Calculated properties

HSE run on monoclinic HfO2 (P21/c), Mg on Hf's site next to Ta on Hf's site, charge 0, spin 1/2, about C1 symmetry, nucleus: Hf with 7 O at 2.03 to 2.21 Å, 2.17 Å from the atom with the most spin (remark: this charge is never the stable one; the isotropic part lacks core polarization) finished: hafnium-177 hyperfine interaction tensor eigenvalue closest to zero = -17.9 MHz, hafnium-177 hyperfine interaction tensor eigenvalue with the middle absolute value = -18.6 MHz, ¹⁷⁷Hf principal hyperfine coupling constant (largest in magnitude) = -20.9 MHz
r2SCAN+rVV10 run on MnCl2(10-14), reaction Mn(Me2amd)* + Cl* → Mn vacancy + MnCl(Me2amd)(g) (Me2amd = N,N'-dimethylacetamidinate) at a top Mn atom (originally bonded to 5 Cl), 1.58 nm² cell (remark: not checked against measurements) finished: E_des(etch product) = 2.73 eV
HSE run on monoclinic ZrO2 (P21/c), Ag on Zr's site, charge -2, spin 1/2, about C1 symmetry, nucleus: O with 4 Zr at 2.12 to 2.28 Å, 4.49 Å from the atom with the most spin finished: isotropic hyperfine parameter a for ¹⁷O = -3.89 MHz, electron–nuclear dipolar coupling constant T for ¹⁷O (A∥ = A_iso + 2T) = -1.89 MHz, quadrupolar coupling constant χ of oxygen-17 = -0.73 MHz, η = 0.35, net unpaired spin inside the atomic Voronoi polyhedron = 0.011 electrons, atomic s spin population ρs (PAW sphere) = 0.001 electrons
PBEsol ΔSCF on r2SCAN+rVV10 geometries run on pristine MgO(100), F atom (in C4F5; bonded to C; F-C 1.37 Å) of reacted hexafluorobutadiene (split into C4F5 (on Mg and O) and F (on Mg)), at a coverage of 0.71/nm² (remark: not checked against measurements; other products may be lower) finished: ΔBE F 1s vs. gaseous C4F6 reference (F bonded to C, r(F–C) 1.31 Å) = -3.55 eV
RPBE//rev-vdW-DF2 run on reaction Cu(CF3C(O)CC(CF3)O)(cod)* → Cu(cod)* + CF3C(O)CC(CF3)O* on Al/Cu-terminated η2-CuAl(001) (axes b < c < a), cod: 1,5-cyclooctadiene finished: forward activation barrier from the adsorbed reactant = 0.16 eV
HSE06 on r2SCAN+rVV10 geometries run on Sn-doped monoclinic HfO2 (P21/c) with 6.25% of cation sites substituted, lattice-matched to the polar phase's (001) plane under -2% biaxial strain, own minimum-energy orientation, cation disorder from a single Hf30Sn2O64 SQS (remark: not checked against measurements) finished: energy relative to the polar o-phase (Pca2_1) film = -54.5 meV per formula unit
HSE06-D3(BJ)//r2SCAN+rVV10 run on α-cristobalite SiO2(101) slab terminated with F at an areal density of 4.9 nm⁻², etch step (*O)2SiF2 + CF3(g) → (*O)SiF2(CF3) + *O• (CF3• breaking the Si-O back bond, from the Si side; once the site has reacted with 1 HF), A_cell = 1.63 nm² (remark: its electronic state is in doubt) finished: theoretical thin-slab bandgap (transition state, surface states included) = 1.43 eV
r2SCAN ΔSCF on r2SCAN+rVV10 geometries run on Si(111):H with a single H on every topmost Si atom, surface Si atom (bonded to 3 Si, and to O of the adsorbate; level with the adsorbate-free surface's top heavy atom) beside reacted CF3COOH (turned into C2H2F3O2 (with H from the slab, on Si)), at a coverage of 0.87/nm² (remark: other products may be lower) finished: binding energy Eb of the silicon 2p3/2 level with respect to the vacuum level of the surface without adsorbates (calibrated to one measured line) = 104.88 eV, binding energy offset of the silicon 2p3/2 photoemission peak from the substrate's own peak = 0.88 eV, initial-state term of ΔEB(Si 2p3/2) relative to the substrate line = 0.55 eV, final-state (screening) contribution to the Si 2p3/2 binding energy shift from the substrate line = 0.33 eV
r2SCAN+rVV10//rev-vdW-DF2 run on AlH(CH3)2 on Al-terminated Ni2Al3(10-11) (remark: the same calculation in rev-vdW-DF2 missed its lab check) finished: E_ads (negative if bound) = -1.94 eV, E_f [reference phases: Al(s), CH4(g), H2(g)] = 0.01 eV
r²SCAN run on hexagonal GeO2, Cl_{i} defect, at the energy minimum of the migration path (remark: a rival form or path lies close; not checked against measurements) finished: defect relaxation volume in charge state -1 at EF = E_VBM = 36.2 Å³, defect relaxation volume in charge state -1 at EF = E_CBM = 29.5 Å³
r2SCAN with HSE06 band edges run on ordered Mg0.25Zn0.75Se (P-43m), Pt_{Zn} defect, atomically ordered alloy (remark: a charge may not be stable) finished: minimum stable charge q_min = -2 e
rev-vdW-DF2//r2SCAN+rVV10 run on octafluorocyclobutane adsorbed on fluorinated wurtzite ZnO(10-10), with 11.9 F per nm², coverage 0.75 per nm², intact (remark: not checked against measurements; the surface is metastable, as it has a lower form) finished: adsorption energy E_ads (negative = exothermic) = -0.33 eV
r2SCAN + T-matrix and Boltzmann transport run on zinc indium gallium oxide ZnInGaO4 (R3m), As_{O} defect, ordered configuration, O site (1 Ga, 3 Zn neighbors), charge state q = 0, 1 unpaired e⁻, n_def = 1 × 10²⁰ cm⁻³ (remark: this method missed its lab check; leaves out scattering by the defect's spin or reorientation; the real, disordered material conducts heat much less well) finished: mean phonon-defect scattering rate at 0.5 THz (force-constant perturbation only) = 0.22 ns⁻¹, mean phonon-defect scattering rate at 1 THz (force-constant perturbation only) = 5.9 ns⁻¹, mean phonon-defect scattering rate at 1.5 THz (force-constant perturbation only) = 86 ns⁻¹, mean phonon-defect scattering rate at 2 THz (force-constant perturbation only) = 160 ns⁻¹, mean phonon-defect scattering rate at 3 THz (force-constant perturbation only) = 89 ns⁻¹, mean phonon-defect scattering rate at 4 THz (force-constant perturbation only) = 75 ns⁻¹
LAK on r2SCAN geometries run on amorphous In-Zn oxide (In:Zn = 5:1), Zn atom (bonded to 4 O at 1.97 to 2.04 Å), defect-free, quenched sample 3 (remark: such values missed their lab check; a learned potential made the glass) finished: ⁶⁷Zn quadrupole coupling C_Q (eQV_zz/h) = 16.8 MHz
r2SCAN+rVV10 run on adsorbate-free GaN(10-10) with one Sc incorporated in the top layer at the closest like site not bonded to the reaction center, reaction Ga(CH3)3(g) → Ga(CH3)2* + CH3* (dissociative adsorption; Ga(CH3)2 goes to the N atom and CH3 to the Ga atom) at two bonded surface atoms (bare Ga and bare N), in-plane supercell area 1.32 nm² (remark: not checked against measurements) finished: adsorption energy before reaction (negative if bound) = -2.05 eV, energy of the product relative to the separated reactants = -2.56 eV
transition-state theory on r2SCAN+rVV10 run on clean InN(0001)-2×2 with In adatoms, reaction PH3(g) → PH2* + H* (dissociative adsorption; PH2 goes to the In rest atom and H to the In adatom) at an adatom and the nearest rest atom (bare In and bare In), 1.30 nm² cell (remark: this method missed its lab check on barriers; its electronic state is in doubt) finished: log10(rate/s⁻¹) per free site from the gas at 1 Torr, 400 °C = 4.4, log10(rate/s⁻¹) per free site from the gas at 1 Torr, 550 °C = 4.1, log10(rate/s⁻¹) per free site from the gas at 1 Torr, 700 °C = 3.9